First-principles data

Formula	System	Theory	Remark	Result
a free-standing (111) film of 3 cation layers cut from cubic P-43m ZrO2	bare, held to its symmetry	r2SCAN+rVV10	not checked against measurements; keeps its phase only while its symmetry is held	avg. bond length (cation layer no. 1 from the higher-vacuum-level surface) 2.184 Å; avg. bond length (cation layer no. 2 from the higher-vacuum-level surface) 2.178 Å; avg. bond length (cation layer no. 3 from the higher-vacuum-level surface) 2.181 Å
a free-standing (010) film of 12 cation layers cut from polar orthorhombic (Pca21) HfO2	polar axis c, bare	r2SCAN+rVV10	not checked against measurements	average nearest-neighbour bond length in cation plane 1 counted inwards from the surface (mean of upper and lower faces) 2.075 Å; average nearest-neighbour bond length in cation plane 2 counted inwards from the surface (mean of upper and lower faces) 2.127 Å; average nearest-neighbour bond length in cation plane 3 counted inwards from the surface (mean of upper and lower faces) 2.135 Å; average nearest-neighbour bond length in cation plane 4 counted inwards from the surface (mean of upper and lower faces) 2.131 Å; average nearest-neighbour bond length in cation plane 5 counted inwards from the surface (mean of upper and lower faces) 2.131 Å; average nearest-neighbour bond length in cation plane 6 counted inwards from the surface (mean of upper and lower faces) 2.131 Å